Computed values

When monoclinic Ga3AgCa3 [C2/m] is calculated with r²SCAN, the reflectivity (450 nm) is 50 %, the reflectivity (550 nm) is 54 %, the reflectivity (633 nm) is 59 % and the reflectivity (650 nm) is 59 %.